Simulation summary

We ran PBE on a neutral Zr-on-Si antisite (site 2 of 2) in ZrSi5N8 [I-4] (28-atom cell) and found that its computed largest eigenvalue gap in the neighborhood of the Fermi level is 2.643 eV and its computed gap between the highest occupied and lowest unoccupied levels is 2.643 eV.
When KO3Br [R3m] is calculated with PBEsol, the computed VBM–CBM gap is 3.6 eV.
We ran r²SCAN on N at the O position in α-quartz SiO2 (1 out of 18) and found that its computed largest eigenvalue gap in the neighborhood of the Fermi level is 3.909 eV and its computed gap between the highest occupied and lowest unoccupied levels is 1.770 eV. Measurements on undoped SiO2 (quartz, P3121) find a band gap of 9.0 eV (approximate).
We ran PET-OMAD-S (machine-learned potential) on TaNbN2 [Pc] and found that its Voigt–Reuss–Hill shear modulus is 194.0 GPa, its Young's modulus E in the Hill approximation is 480.5 GPa, its ω_max(Γ) of the simulation cell is 550.5 cm-1, its mixing energy relative to NbN and TaN in the I41md structure is -5.419 meV/atom, its polycrystalline Poisson's ratio ν (Hill average) is 0.238 and its longitudinal acoustic velocity (polycrystalline average) is 6.934 km/s.
We ran r²SCAN+D3(BJ) on In2TeSe [R3m] and found that its computed minimum direct band gap is 0.567 eV.
When AlAs is calculated with PBEsol, the longitudinal acoustic velocity (polycrystalline average) is 5.814 km/s, the polycrystalline transverse sound velocity is 3.266 km/s and the Debye temperature from elastic wave velocities is 380.9 K. Experiment gives it a longitudinal speed of sound of 5.7 km/s (approximate, derived from GaAs/AlAs superlattice line frequencies with elastic model, along growth axis, Raman folded acoustic phonons) and a Debye temperature of 417 K (sphalerite).
When P at the S position (next to 3 Mo) in trigonal TaMoS2Se2 [No. 156] (-1.5% biaxial strain in the (0001) plane, 1/8 doping) is calculated with MACE-MPA-0 (machine-learned potential) (remark: doubtful: it includes the strain energy of another functional's geometry), the substitution energy is 1.4 eV.
When a neutral H interstitial in ZnTe [I-4m2] (under +1.6% of biaxial strain in the (001) plane, 32-atom cell, Te-rich) is calculated with PBEsol, the E_f is 1.9 eV.
We ran PBE on CdBeSeTe [P3m1] and found that its a-axis lattice constant is 4.164 Å and its lattice constant c is 6.934 Å.
When a (100)-oriented film of SnSb (~9 Å thick) is calculated with LDA, the density of electronic states g(E) within roughly 0.2 eV on either side of the Fermi level is 0.440 states/eV per atom.
We ran PBE on the (11-20) surface of NbSiC2 [P3m1] (6.4 Å film) and found that its density of electronic states g(E) within roughly 0.2 eV on either side of the Fermi level is 0.251 states/eV per atom.
When tetragonal Cd2SeS [No. 115] is calculated with WC, the computed VBM–CBM gap is 0.7 eV.